DFT results

Fe2 Ga1 O9 Sr3 [P-3m1, No. 164], neutral strontium monovacancy (site 1 of 2), calculated in a cell of 45 atoms by HSE06 -> density of states within about 0.4 eV of the Fermi level 0.113 states/eV per atom, spin polarisation near the Fermi level 25.28 %, net spin moment of the cell 19 μB, largest spin moment on one atom 3.112 μB
LaRhSi3 [I4mm], neutral La vacancy, 25-atom cell by PBEsol -> density of states within about 0.4 eV of the Fermi level 0.349 states/eV per atom
Au4 Ce1 Zn2 [I4/mmm, No. 139] by MS-PBEl (remark: doubtful: the cell isn't fully relaxed) -> density of states within about 0.4 eV of the Fermi level 0.721 states/eV per atom, spin polarisation near the Fermi level 45.01 %, largest spin moment on one atom 0.759 μB
PdF3 (palladium(II) hexafluoropalladate(IV)) [P321, No. 150] by r2SCAN+SOC -> density of states within about 0.4 eV of the Fermi level 0.346 states/eV per atom
Co4 Mo1 Ta1 [C2/m, No. 12] by r2SCAN -> density of states within about 0.4 eV of the Fermi level 1.090 states/eV per atom, spin polarisation near the Fermi level -13.01 %, largest spin moment on one atom 1.846 μB
Ge14SbSe20 [R-3] by LDA -> density of states within about 0.4 eV of the Fermi level 0.478 states/eV per atom
SrAs3 [C2/m], Ge substituting for As (6-fold site), 8.33% Ge by optB88-vdW -> density of states within about 0.4 eV of the Fermi level 0.165 states/eV per atom
Al1 Cu4 Ti3 [Pmm2, No. 25] by HSE12s -> density of states within about 0.4 eV of the Fermi level 0.456 states/eV per atom